{"compound": "ZnIrFeTi", "space_group": "F-43m", "method": "MACE-MPA-0 (machine-learned potential)", "mean atomic volume [Å³ per atom]": 13.7}
{"compound": "In₃ZnLa₂", "space_group": "Cm", "method": "DFT (PBEsol)", "frequency of the lowest Γ-point optical mode (negative values denote imaginary frequencies) [1/cm]": 36.70, "λ_ep": 0.915, "electronic mean free path ℓ at 300 K [nm]": 2.030}
{"compound": "Al₉CuRu₂", "space_group": "P-3m1", "method": "PET-OMat-S (machine-learned potential)", "remark": "without LO-TO splitting", "highest-frequency Γ mode without LO–TO splitting [1/cm]": 411}
{"compound": "AlInN2", "space_group": "P-4m2", "system": "+3% uniaxial strain along [100], other dimensions held", "method": "SOGGA11", "frequency of the lowest Γ-point optical mode (negative values denote imaginary frequencies) [1/cm]": 197.2}